Crystal, System, Theory, Remark, Thermodynamic charge-state transition energy (+1/0) measured from the valence band top of 4H-SiC [eV], Thermodynamic charge-state transition energy (0/-1) measured from the valence band top of 4H-SiC [eV]
a Si dangling bond (backed by two C and one N) near the interface of nitrided SiO2 on 4H-SiC(11-20), 0.7 Å into the 4H-SiC from interface 2, HISS, one site in one model; the same calculation in HSE06 failed its lab check, 1.66, 3.23